Calculated properties

[PBE+D3(BJ)] ReW₂NbSe₈ in P3m1: volume = 20.0 Å³/atom